Crystal	Space group	System	Functional	Remark	Result
CdHg3ZnTe5	R3m	-	vdW-DF2	-	volume per atom 39 Å3/atom
Pb₅SiO₈	No. 2	-	rev-vdW-DF2	-	calculated bandgap 2.0 eV
W₅AlTa₄	No. 123	under biaxial strain of +1.2% in the (100) plane	PBEsol	-	volume per atom 16 Å3/atom
TaCu5	P-62m	-	ADP (force field)	doubtful: it relaxed to a cell whose proportions differ from the given one's by over 8%	lowest zone-center optical phonon frequency (negative if imaginary) 102.8 cm-1
Al₄Sc₂InN₇	No. 160	under biaxial strain of +2% in the (0001) plane	PBEsol	-	volume per atom 13 Å3/atom
Hf₄Ba₅O₁₃	No. 139	-	MACE-MPA-0 (machine-learned potential)	-	elastic stiffness coefficient c44 67.24 GPa; Poisson's ratio (Voigt–Reuss–Hill average) 0.262; isotropic aggregate V_P 5.610 km s⁻¹; polycrystalline transverse sound velocity 3.184 km s⁻¹; Debye characteristic temperature from elastic data 421.9 K
CaRuN3	Cmcm	-	HSE06	doubtful: it includes the strain energy of another functional's geometry	ΔH_f -0.1 eV/atom
GaInS₃	No. 36	under biaxial strain of +2.4% in the (010) plane	r2SCAN+D3(BJ)	doubtful	direction-averaged hole mass m_h (harmonic mean) 0.809 m0
CrTi₄N₄	No. 87	-	HISS	doubtful	volume per atom 10 Å3/atom
Al₅GaP₅As	No. 156	under biaxial strain of -3.6% in the (0001) plane	PET-OMAD-S (machine-learned potential)	-	volume per atom 20 Å3/atom
CoFeCr₁₀	No. 139	-	SevenNet-0 (machine-learned potential)	-	Voigt–Reuss–Hill shear modulus 21.48 GPa; E_Hill 62.55 GPa; elastic stiffness coefficient c11 298.2 GPa; elastic stiffness coefficient c12 227.9 GPa; elastic stiffness coefficient c13 195.7 GPa; elastic stiffness coefficient c33 298.9 GPa
ordered In₀.₆Al₀.₄As₀.₆Sb₀.₄	No. 44	-	PET-OMat-S (machine-learned potential)	-	lowest zone-center optical phonon frequency (negative if imaginary) 39.22 cm-1
CuScGe	No. 194	-	PBEsol	doubtful	ΔH_f -0.7 eV/atom
Pt₂Sn₂TaSe₁₀	No. 164	+1.6% [11̄00] uniaxial strain, lateral dimensions fixed	SCAN+rVV10	-	electronic density of states near the Fermi level (within about 0.4 eV) 0.201 states/eV per atom
BaHSeBr	No. 186	-	r2SCAN	-	direction-averaged hole mass m_h (harmonic mean) 1.682 m0; Voigt–Reuss–Hill shear modulus 4.15 GPa; E_Hill 11.48 GPa; elastic stiffness coefficient c11 26.73 GPa; elastic stiffness coefficient c12 24.66 GPa
C6H14O5	C2	-	r2SCAN+D3(BJ)	-	calculated bandgap 6.3 eV
thionyl dichloride	No. 14	at a pressure of 1 GPa	rev-vdW-DF2	-	volume per atom 22 Å3/atom
PtIrSr₂	No. 160	lattice fixed to that of Sr₂IrNi	r2SCAN	-	electronic density of states near the Fermi level (within about 0.2 eV) 0.974 states/eV per atom; mean Fermi velocity ⟨v_F⟩ 3.433 10⁵ m/s
NbPSe	No. 129	-	r2SCAN	without LO-TO splitting	highest Γ-point phonon frequency 389 cm-1
W2Mo2STe7	P3m1	-	r2SCAN+rVV10	-	calculated bandgap 0.2 eV
SnPdSc	No. 189	uniaxial strain ε = +1% along [0001]	PET-OMat-S (machine-learned potential)	-	volume per atom 20 Å3/atom
Bi₄AuPd₅	No. 71	-	PBEsol	-	volume per atom 21 Å3/atom
V₂MgO₅	No. 63	at a pressure of 3 GPa	HSE06	-	calculated bandgap 3.5 eV
L12 Pt₃Mn	No. 221	-	WC	-	calculated bandgap 0.0 eV